rev-vdW-DF2 run on WMoSe4 [C2/m], neutral W-on-Se antisite (site 4 of 4), 24-atom cell, from the pure elements finished: E_f = 5.70 eV
r2SCAN+D3(BJ) run on InGa3TeSe3 [P3m1], Sb substituting for Se (site 2 of 3), 1 in 12 (remark: doubtful: it includes the strain energy of another functional's geometry) finished: energy of substitution = 2.32 eV
DFT (PBEsol) run on cubic Ga3Li(111) surface [Pm-3m], 7.0 Å slab finished: surface energy = 0.62 J/m^2
DFT (PBEsol) run on rhombohedral Al3Ga2As3Sb2 [R3m] finished: enthalpy of formation = -0.22 eV atom⁻¹
revPBE run on CrI2Cl, sheet (remark: doubtful: it includes the strain energy of another functional's geometry) finished: mixing enthalpy ΔH_mix with respect to CrCl3 and CrI3 in the same 2D structure = 15.85 meV atom⁻¹
PBEsol+D3(BJ) run on H4MgCdO4 [C2/m], sheet, 2 layers (remark: doubtful) finished: directionally averaged hole effective mass (harmonic mean) = 1.058 m₀
DFT (PBEsol) run on trigonal Cr2NbTa3N6 [P3] finished: net magnetic moment μ = 0.18 μB per atom
DFT (PBE) run on monoclinic Ga3In3As2P4 [Cm] (remark: doubtful: it includes the strain energy of another functional's geometry) finished: enthalpy of formation = -0.28 eV atom⁻¹
vdW-DF-cx run on orthorhombic Ga3Pt5 [Cmmm], substitutional Si impurity at the Ga site (next to 2 Ga and 10 Pt), 1 of 12 replaced finished: DOS within ~0.4 eV of EF = 0.316 states/eV per atom
r2SCAN meta-GGA run on Hg2ZnTeS2 [Imm2], (100) surface, 8.6 Å film finished: ionization potential = 5.75 eV
optB86b-vdW run on rhombohedral ZrHf2S6 [R-3], 2D slab, 1 layer thick finished: calculated minimum direct band gap = 1.713 eV
DFT (PBEsol) run on hexagonal Mg3Ag(0001) surface [P63/mmc], 4.9 Å slab finished: E_vac − EF = 3.82 eV
DFT (PBE) run on orthorhombic AlGa2N3(010) surface [Imm2], 19.1 Å slab finished: mean distance to the closest neighbouring atom = 1.911 angstrom, distance between the top and bottom atomic planes of the slab = 17.45 angstrom, minimum atomic pair distance r_min = 1.853 angstrom
DFT-LDA run on monoclinic Sn2NbS4Se2 [Cm], 2D slab, 1 layer thick (remark: doubtful: it includes the strain energy of another functional's geometry) finished: enthalpy of formation = -0.60 eV atom⁻¹
PBEsol+D3(BJ) run on rhombohedral BiSbSe3 [R3m], 2D slab, number of layers: 3 (remark: doubtful) finished: ionization potential = 5.32 eV
DFT (PBE) run on tetragonal PZT 50/50 (Pb2ZrTiO6) [P4mm], neutral native Zr interstitial, 30-site supercell finished: largest displacement of a host atom = 1.855 angstrom